Calculated properties

Within r2SCAN+D3(BJ), COTe [R3m] (remark: without LO-TO splitting) is found to have a highest optical phonon frequency at Γ of 1976 cm-1.
Within PET-OMAD-S+D3(BJ) (machine-learned potential), Sc2S2Se [R3m] (remark: without LO-TO splitting) is found to have a highest optical phonon frequency at Γ of 355 cm-1.
Within r2SCAN meta-GGA, Fe₃Mn [P6₃/mmc] (remark: doubtful; without LO-TO splitting) is found to have a highest optical phonon frequency at Γ of 295 cm-1.
Within SevenNet-l3i5 (machine-learned potential), NiAl₃Co₄ [Immm] (remark: without LO-TO splitting) is found to have a highest optical phonon frequency at Γ of 364 cm-1.
Within PET-OMAD-S (machine-learned potential), Sn₃InAg₄Ba₂ [P4̄m2] (remark: without LO-TO splitting) is found to have a highest optical phonon frequency at Γ of 160 cm-1.
Within PET-OMat-S (machine-learned potential), Ni₄YLaSi₄ [Cmmm] (remark: without LO-TO splitting) is found to have a highest optical phonon frequency at Γ of 354 cm-1.
Within PET-OMat-S (machine-learned potential), V₃FeP₄ [Pm] (remark: without LO-TO splitting) is found to have a highest optical phonon frequency at Γ of 433 cm-1.
Al4CN2Se [I-42m] was studied in DFT (PBEsol) (remark: without LO-TO splitting), where its highest optical phonon frequency at Γ equals 801 cm-1.